DFT results

We ran DFT-HSE06 on Hᵢ⁰ in Sc₃SiS₂ [Immm] (30-atom simulation cell, with respect to the elemental phases) (remark: doubtful: it includes the strain energy of another functional's geometry) and found that its energy of formation is 0.6 eV.
When Va(V)⁰ (site 5 of 5) in V₁₂CuGe₃ [Pmmm] (32-atom simulation cell, with respect to the elemental phases) is calculated with DFT-HSE06 (remark: doubtful: it includes the strain energy of another functional's geometry), the energy of formation is 2.3 eV.
We ran DFT-HSE06 on Bᵢ⁰ in Sr₂AuIn₇ [P4mm] (30-atom simulation cell, with respect to the elemental phases) (remark: doubtful: it includes the strain energy of another functional's geometry) and found that its energy of formation is 3.1 eV.
We ran DFT-HSE06 on Te(Cr)⁰ in CsCrTe₂ [R-3m] (28-atom simulation cell, with respect to the elemental phases) (remark: doubtful: it includes the strain energy of another functional's geometry) and found that its energy of formation is 2.6 eV.
We ran DFT-PBEsol on Al(Ag)⁰ in CaYAgAl [F-43m] (32-atom simulation cell, with respect to the elemental phases) and found that its energy of formation is -0.2 eV.
We ran PET-OMat-S (machine-learned potential) on Vac(Zn)⁰ (11-fold site) in Cu₅Zn₆ [Immm] (33-atom supercell, Cu-rich conditions) and found that its energy of formation is 1.1 eV.
We ran optB86b-vdW on Srᵢ⁰ in SrNiTeO₆ [P312] (27-atom simulation cell, with respect to the elemental phases) (remark: doubtful: it includes the strain energy of another functional's geometry) and found that its energy of formation is -2.3 eV.
We ran rev-vdW-DF2 on Vac(Se)⁰ (site 2 of 4) in KLaGeSe₄ [P2₁] (28-atom simulation cell, with respect to the elemental phases) (remark: doubtful: it includes the strain energy of another functional's geometry) and found that its energy of formation is 1.3 eV.